First-principles data

At the r²SCAN+rVV10 level, a (100)-oriented surface of CoNbP (#62) (12.1 Å film) shows a work function of 4.8 eV.
At the HSE06 level, a (010)-oriented surface of VZrS4 (#7) (6.0 Å film) shows a net moment of 0.2 μB per atom.
According to HSE06, a (11-20)-oriented surface of AlZnCuCa (#160) (4.2 Å film) has a work function of 3.5 eV.
At the SevenNet-l3i5 (machine-learned potential) level, Ga3NiBa (#107) (remark: without LO-TO splitting) shows a top optical phonon of 194 cm⁻¹.
At the optB88-vdW level, a (010)-oriented surface of SnCu2Pd2 (#12) (8.0 Å film) shows a density of states within about 0.2 eV of the Fermi level of 0.451 states/eV per atom.
At the r²SCAN+D3(BJ)-ATM level, a two-dimensional structure of ordered In0.875Ga0.125Se0.625S0.375 (remark: doubtful) shows an ionization potential of 6.2 eV.
At the GGA-PBEsol level, a Cd substitutional on Cu in CuNi3 (#12) (1 in 9) shows a density of states within about 0.4 eV of the Fermi level of 1.282 states/eV per atom, a spin polarisation near the Fermi level of -54.82 % and a largest spin moment on one atom of 0.664 μB.
At the r²SCAN+SOC level, a (010)-oriented surface of HgSnS2 (#2) (10.4 Å film) shows a work function of 5.3 eV.